Computed values

We ran PBEsol+DMFT on ordered W1.5Mo0.5Co [Fmm2, #42] and found that its largest lasting magnetic moment of any d shell in the paramagnetic regime is 0.115 Bohr magnetons and its max. instantaneous d moment is 1.764 Bohr magnetons.
When ScIrCoIn [F-43m, #216] is calculated with PBEsol+DMFT, the largest lasting magnetic moment of any d shell in the paramagnetic regime is 0.309 Bohr magnetons, the max. instantaneous d moment is 1.461 Bohr magnetons and the QP mass enhancement is 1.613.
We ran PBEsol+DMFT on InGaAlVAs4 [Pm, #6] (+1.6% uniaxial deformation along [100]) and found that its largest lasting magnetic moment of any d shell in the paramagnetic regime is 2.216 Bohr magnetons and its max. instantaneous d moment is 2.581 Bohr magnetons.
When VHg2 [I4/mmm, #139] is calculated with PBEsol+DMFT, the largest lasting magnetic moment of any d shell in the paramagnetic regime is 2.712 Bohr magnetons and the max. instantaneous d moment is 3.124 Bohr magnetons.
When TaAlRu4 [F-43m, #216] is calculated with PBEsol+DMFT, the largest lasting magnetic moment of any d shell in the paramagnetic regime is 0.158 Bohr magnetons, the max. instantaneous d moment is 1.556 Bohr magnetons and the QP mass enhancement is 1.198.
When Pd4CuIn [P3m1, #156] (in the Ag4CuIn lattice) is calculated with PBEsol+DMFT, the largest lasting magnetic moment of any d shell in the paramagnetic regime is 0.126 Bohr magnetons, the max. instantaneous d moment is 0.663 Bohr magnetons and the QP mass enhancement is 1.165.
When HfNiP [P-6m2, #187] is calculated with PBEsol+DMFT, the largest lasting magnetic moment of any d shell in the paramagnetic regime is 0.023 Bohr magnetons, the max. instantaneous d moment is 0.984 Bohr magnetons and the QP mass enhancement is 1.067.
We ran PBEsol+DMFT on Y2CoGa3 [Cm, #8] and found that its largest lasting magnetic moment of any d shell in the paramagnetic regime is 0.323 Bohr magnetons, its max. instantaneous d moment is 1.484 Bohr magnetons and its QP mass enhancement is 1.242.
When ilmenite-type magnesium metatitanate is calculated with PBEsol+DMFT, the largest lasting magnetic moment of any d shell in the paramagnetic regime is 0.040 Bohr magnetons and the max. instantaneous d moment is 1.168 Bohr magnetons.
We ran PBEsol+DMFT on CoNiGaHg [Pmmm, #47] and found that its largest lasting magnetic moment of any d shell in the paramagnetic regime is 0.354 Bohr magnetons, its max. instantaneous d moment is 1.435 Bohr magnetons and its QP mass enhancement is 1.615.
We ran PBEsol+DMFT on FeCoTe2 [P-3m1] and found that its largest lasting magnetic moment of any d shell in the paramagnetic regime is 0.698 Bohr magnetons, its max. instantaneous d moment is 1.811 Bohr magnetons and its QP mass enhancement is 1.739.
When Nb2TiSiC4 [P3m1, #156] is calculated with PBEsol+DMFT, the largest lasting magnetic moment of any d shell in the paramagnetic regime is 0.090 Bohr magnetons, the max. instantaneous d moment is 1.634 Bohr magnetons and the QP mass enhancement is 1.077.
We ran PBEsol+DMFT on L10 manganese aluminum (-2.4% equibiaxial strain in (110)) and found that its largest lasting magnetic moment of any d shell in the paramagnetic regime is 2.389 Bohr magnetons and its max. instantaneous d moment is 2.846 Bohr magnetons.
When Ni6SnSb [P-6m2, #187] is calculated with PBEsol+DMFT, the largest lasting magnetic moment of any d shell in the paramagnetic regime is 0.089 Bohr magnetons, the max. instantaneous d moment is 0.981 Bohr magnetons and the QP mass enhancement is 1.500.
When MgTaCo2 [P4/mmm, #123] is calculated with PBEsol+DMFT, the largest lasting magnetic moment of any d shell in the paramagnetic regime is 0.339 Bohr magnetons, the max. instantaneous d moment is 1.431 Bohr magnetons and the QP mass enhancement is 1.613.
We ran PBEsol+DMFT on Zr2CoAs4 [P-4m2, #115] and found that its largest lasting magnetic moment of any d shell in the paramagnetic regime is 0.183 Bohr magnetons, its max. instantaneous d moment is 1.340 Bohr magnetons and its QP mass enhancement is 1.136.